Calculated properties

Within r²SCAN, GaBNP [Pmn21] is found to have a volume of 11.7 Å³ per atom. Ba$_2$RuTaO$_6$ [P4/mmm] was studied in HSE06, where its net moment equals 0.10 μB per atom. Sc2Nb2AuCu [Cm] (+1.5% biaxial strain in the (001) plane) was studied in PBEsol, where its longest distance from Au to its first shell of neighbours equals 3.290 Å. TiSiC$_2$ [P6$_3$mc] ((0001) biaxial strain, ε = +1%) was studied in PBE, where its lowest optical phonon at the zone centre (negative if imaginary) equals 107.9 cm⁻¹. Au$_5$Ag [P2/m] ((001) biaxial strain, ε = -1.2%) was studied in PBEsol, where its density of states within about 0.2 eV of the Fermi level equals 0.270 states/eV per atom and its mean in-plane stress, positive in tension equals -3.318 GPa. Within SevenNet-l3i5 (machine-learned potential), ordered Sn$_{0.25}$Si$_{0.75}$O$_2$ [Imm2] is found to have a bulk modulus of 239 GPa. Within HSE06@PBE, AgAlPt3O8 [R3m] is found to have a calculated smallest direct gap of 2.797 eV. Within PBE, HfZrO4 [P-421m] is found to have a calculated smallest direct gap of 3.716 eV. Within optB88-vdW, Zr$_2$FePd$_3$ [R-3m] is found to have a net moment of 0.26 μB per atom. ordered W$_{0.5}$Mo$_{0.5}$Se$_3$ [P2$_1$] was studied in PBEsol, where its volume equals 24.7 Å³ per atom. Measurements on Cs2HfF6 (P-3m1) find a = 6.39, c = 5 Å (hexagonal, powder, X-ray diffraction card). Within PBEsol, Cs$_2$HfF$_6$ [P-3m1] is found to have a lattice constant a of 6.325 Å, a lattice constant c of 4.992 Å, a density of 5.360 g/cm³ and a mean distance to the nearest neighbour of 2.241 Å. FePtNi2 [Pmmm] was studied in EAM (force field), where its bulk modulus equals 188 GPa. Ba3WO6 [R-3] (+1.6% biaxial strain in the (0001) plane) was studied in r²SCAN, where its lattice constant a equals 10.49 Å, its lattice constant c equals 11.80 Å, its density equals 6.134 g/cm³, its mean distance to the nearest neighbour equals 2.154 Å, its shortest distance from W to its first shell of neighbours equals 1.948 Å and its longest distance from W to its first shell of neighbours equals 1.957 Å. Within PBEsol, Ba$_2$AlTaO$_6$ [P4/mmm] is found to have an energy of formation of -3.18 eV per atom. Measurements on Cu2O (Pn-3m) find a C11 of 121 GPa, a C12 of 105 GPa and a C44 of 12.1 GPa (pulse-echo). Within rigid-ion Morse (force field), Cu2O [Pn-3m] is found to have an elastic constant C11 of 105.9 GPa, an elastic constant C12 of 114.0 GPa and an elastic constant C44 of 19.62 GPa. Within r²SCAN, MnFeGa4O8 [F-43m] (remark: not the ground state) is found to have a largest spin moment on one atom of 4.375 μB.